Computed values

Q: What does DFT-HSE06 give for Al on Mg's site in MgBeSi2P4 in I-4?
A: The (1+/0) defect level above the top of the valence band is 1.93 eV and the (1+/0) defect level below the bottom of the conduction band is 0.05 eV.

Q: What does DFT-r2SCAN give for the (001) surface of MoMnAs2 in Pmn21 (ending in half a plane of As over Mo and, on the other side, ending in half a plane of As over As and Mn)?
A: The averaged surface energy E$_{surf}$ is 1.22 J/m^2 and the half the trace of the mean surface stress tensor (tensile positive) is -0.5 N/m.

Q: What does DFT-r2SCAN give for the (101) surface of NdPd2Si2 in I4/mmm (ending in half a plane of Nd over Pd)?
A: The γ$_{surf}$ is 1.58 J/m^2.

Q: What does r2SCAN+rVV10 with HSE06 band edges give for Er on Ca's site in SrCaMgSbAs in Cmc21 (in the growth that favours it most)?
A: The formation energy (E$_F$ = E$_g$/2) is 0.51 eV.

Q: What does DFT-r2SCAN give for a random mixed crystal of Cu$_3$Sb$_{0.875}$As$_{0.125}$S$_4$ in I-42m (remark: The semilocal gap was 0.15 eV narrower at other k-points than at the end members' valleys, so the gap is too wide by about that)?
A: The average volume per atom is 19.2 Å³/atom.

Task: estimate the r2SCAN+rVV10 result for a (11-1) slab of K$_4$Ge(P$_2$S$_6$)$_2$ in C2/c (top layer S, then half a layer of K, S, S and K, from the bulk band edges).
Answer: electron affinity 3.01 eV

Q: What does DFT-r2SCAN give for the dilute limit of Al doping in MnCoP in Pnma (remark: it replaces P)?
A: The ΔH$_{soln}$ (at solute saturation) is 0.94 eV and the misfit volume ΔV is 5.6 Å³ per solute atom.

Task: estimate the DFT-r2SCAN result for the (001) surface of Ti3P-type Nb3Si in P42/n (ending in Nb (out of NbSi) over Si (out of NbSi) and Nb).
Answer: γ$_{surf}$ 2.52 J/m^2

Q: What does DFT-r2SCAN give for Ru migration by the interstitial mechanism in InP (zinc-blende, charge +1, unpaired electrons: 3) (remark: The search reached its limit of time before it had tried every likely hop, so a lower path is likelier than usual)?
A: The migration energy for three-dimensional diffusion is 0.57 eV.

Task: estimate the DFT-r2SCAN result for a (100) slab of KPO$_2$F$_2$ in Pnma (top layer half a layer of F, then PO$_2$, F, K, half a layer of F and K).
Answer: occupied surface-state level above the bulk VBM 0.94 eV and isotropic surface stress f (tensile positive) 0.1 N/m

Task: estimate the DFT-HSE06 result for diffusion of interstitial nickel in ordered In$_{0.5}$Ga$_{0.5}$As (ordered zinc-blende, q=0).
Answer: migration energy for three-dimensional diffusion 0.52 eV

Task: estimate the DFT-HSE06 result for a (211) slab of ordered Mg$_{0.75}$Cd$_{0.25}$S in P-43m (top layer half a layer of Mg$_2$S$_2$, then MgCdS$_2$, from the bulk band edges).
Answer: valence band maximum below the vacuum level 7.10 eV